HSE06 ΔSCF on r2SCAN geometries predicts that an In atom (neighbours O at 2.13, 2.15, 2.18 and 2.31 Å; H at 1.78 Å; nearest metal Ga at 3.18 Å; 1.78 Å from the defect) at an O vacancy holding one H (charge -1; as H on metal; the missing O was bonded to 2 In and 2 Ga; nearest metals Ga at 2.3 Å, In at 2.3 Å, Ga at 2.5 Å, In at 2.7 Å and Ga at 2.8 Å) in amorphous In-Ga mixed oxide with a molar In-to-Ga ratio of 1:1 (remark: not checked against measurements; a learned potential made the glass; it may ionize in a larger cell; metals trap two of the electrons, and in HSE06 such forms are almost never as stable as charge +1; without the cell's charged background, about 0.2 eV higher per unit of positive charge) has a core-level In 3d binding-energy shift (relative to its element's mean in the defect-free film) of -0.11 eV. r2SCAN on r2SCAN+rVV10 geometries gives one triplet O2 molecule in vitreous GeO₂ (at the minimum-energy site of one simulation cell, centre 2.76 Å from the closest atom of the guest-free glass, closest contact O···O = 2.87 Å) (remark: not checked against measurements; a learned potential made the glass; the search can miss sites where the gas takes an electron or reacts) a solution energy (from the free gas, negative if bound) of -0.06 eV. ωB97X-D3(BJ) gives the gas-phase reaction between SiH₂Cl₂ and GeH₃ yielding SiH₂Cl and GeH₃Cl by abstraction a reaction entropy at 298 K and 1 bar of 9.5 J/(mol K) and a zero-point contribution to the reaction enthalpy of 1.3 kJ/mol. r2SCAN with half a core hole gives an O atom (neighbours Ga at 1.84 Å (which has 4 O), Zn at 1.90 Å (3 O), Zn at 1.95 Å (4 O); 2.86 Å from the defect) at an O vacancy (charge 0; the missing O was bonded to 4 Zn; nearest metals Zn at 1.6 Å, Zn at 1.7 Å, Zn at 1.7 Å, Zn at 2.0 Å and Zn at 3.1 Å) in amorphous Ga-Zn mixed oxide with a molar Ga-to-Zn ratio of 1:5 (remark: such values missed their lab check; a learned potential made the glass) a shift of the onset of the O K-edge absorption (relative to the same atom without the defect) of -0.26 eV and a shift of the centroid of the O K-edge absorption (relative to the same atom without the defect) of -0.08 eV. r²SCAN gives tungsten carbide [P6̄m2, no. 187] (isostructural with WC, stretched biaxially to equal strains in the (0001) plane, thickness free to change) a biaxial modulus (at small strain) of 919 GPa. rev-vdW-DF2 predicts that SiH₃SiH₂ at Ni-terminated Ni₂Si(100) (δ phase, b < a < c axis convention) precovered by 2.9 PF₃ per nm² (slab area 1.05 × 10⁻¹⁴ cm² per cell) (remark: this method missed its lab check on clean surfaces; the layer rearranges into a higher form than its reference, and a lower one may exist; a bond is so stretched that an adsorbate may be little more than its pieces) has a change in adsorption energy from the clean surface (positive if weaker) of 0.29 eV. r²SCAN gives substitutional B on the Si site at the C core of the basal 90° Shockley partial dislocation in silicon carbide [P6₃mc, no. 186] (4H polytype, Burgers vector 1/3⟨1-100⟩, line along ⟨11-20⟩, glide plane (0001), core structure: glide set, with the single-period reconstruction, one defect per 12.3 Å of line) a distance from B to its nearest atom (at the core, charge -1) of 1.67 Å, a Löwdin charge of B (at the core, charge -1) of 0.09 e, a distance of its best site from the core's centre (charge -1) of 2.3 Å and an excess Voronoi volume of its best site in the clean core (charge -1) of -5.9 %. DD-PBE0 on HSE06 geometries gives Ru substituting for Zr in monoclinic zirconia (charge -3, spin 1/2, about C1 symmetry, nucleus: Ru with 4 O at 1.98 to 2.13 Å and 2 Zr at 2.68 to 2.79 Å, part of the defect and with the most spin) (remark: this charge is never the stable one) a net spin on the atom (in its Voronoi cell) of 0.920 electrons. rev-vdW-DF2 gives Ru(CO)₅ adsorbed on the Al-terminated RuAl(100) surface pre-covered by 22.3 Ru nm⁻² (slab area 1.61 × 10⁻¹⁴ cm² per cell) (remark: the program warned about an electronic state; an adsorbed state may be short-lived; it may split as it lands; the search may have missed a lower arrangement of the layer) a net Bader charge on the adsorbate of -0.80 e, a work function change on adsorption of 0.63 eV and a highest harmonic wavenumber of the adsorbate of 2047 cm-1. DLPNO-CCSD(T)/CBS//B3LYP-D4 plus ωB97M-V/SMD solvation gives the aqueous reaction Si(OH)(NH2)3 + H2O2 → NH3 + Si(OH)(NH2)2(OOH) (undissociated molecules at 1 mol/L in pure water, no explicit solvent) (remark: checked against only a few measurements) a Gibbs energy of reaction at 25 °C of -32.5 kJ/mol. rev-vdW-DF2//r2SCAN+rVV10 predicts that the reaction O-H* + V(NMe2)4 → O-V(NMe2)3* + HNMe2 (first ligand exchange) on hydroxylated monoclinic HfO₂(1̄11) with 2.3 terminal and 2.3 bridging OH/nm² (slab model with a 1.31 nm² lateral cell) (remark: not checked against measurements) has an adsorption energy before reaction (negative if bound) of -1.08 eV, a reaction energy (from the separated reactants to the separated products) of -1.19 eV, a reaction energy (from the separated reactants to the separated products, at the best site found) of -2.19 eV, a reaction energy (from the separated reactants to the adsorbed products, before desorption) of -1.67 eV and a desorption energy of the gaseous product of 0.48 eV. transition-state theory with Eckart tunneling on PW6B95-D3(BJ)//ωB97X-D3(BJ) predicts that the exchange reaction Ga(CH₃)₃(g) + GeH₄(g) → GaH(CH₃)₂(g) + GeH₃CH₃(g) (remark: not checked against measurements) has a log10 of the rate constant in cm³ molecule⁻¹ s⁻¹ (100 °C, high-pressure limit) of -32.5, a log10 of the rate constant in cm³ molecule⁻¹ s⁻¹ (200 °C, high-pressure limit) of -28.5, a log10 of the rate constant in cm³ molecule⁻¹ s⁻¹ (300 °C, high-pressure limit) of -25.8 and a log10 of the rate constant in cm³ molecule⁻¹ s⁻¹ (400 °C, high-pressure limit) of -24.0.